Calculated properties

## bare monoclinic HfO2(-111), surface Hf atom (bonded to 6 O, and to C of the adsorbate; 0.8 Å below the adsorbate-free surface's top heavy atom) beside intact adsorbed AlEt3, coverage 0.76 per nm²
r²SCAN ΔSCF on r²SCAN+rVV10 geometries results
remark: its lab check passed, but had no case like this; its calibration, in a metal, may not carry over; less sure for a transition metal in a compound
Hf 4f7/2 core-level binding energy (CLBE, from the surface's pre-adsorption vacuum level, aligned to one measured peak): 21.61 eV